Within r2SCAN, orthorhombic CaZnZr2N4 (#63) is found to have a C11 of 398 GPa, a C12 of 68.4 GPa, a C13 of 73.7 GPa, a C22 of 331 GPa, a C23 of 84.9 GPa and a C33 of 303 GPa.
Within r2SCAN, Y2Zn12Al5 (R-3m) is found to have a width of the hyperbolic frequency range of 0.00 eV and a mean ε2 over 800–2500 nm (interband only, no Drude term) of 61.